First-principles data

Calculations on a C atom (in C3H7Cl2Si; bonded to 3 H and C) of the adsorbed product of the step O-H* + Si(nPr)Cl3 → O-Si(nPr)Cl2* + HCl on α-cristobalite SiO2(101) slab with single (Q3) silanols at a coverage of 4.9 nm⁻² (coverage 0.61 × 10¹⁴ cm⁻²) with PBEsol ΔSCF on r2SCAN+rVV10 geometries (remark: not checked against measurements; the product may have lower forms) yield a core-level C 1s binding-energy shift (relative to C bonded to 3 H and C in gaseous Si(nPr)Cl3) of -0.67 eV.